Computed values

Formula, Symmetry, Functional, Vanadium 3d occupation number per atom, Occupied V 3d band center relative to the Fermi level [eV], Ruthenium 4d occupation number per atom, Occupied Ru 4d band center relative to the Fermi level [eV], Silicon 3p occupation number per atom, Occupied Si 3p band center relative to the Fermi level [eV]
Ru6V5Si, P2/m, DFT-r2SCAN, 3.8, -2.55, 7.4, -3.24, 2.9, -4.74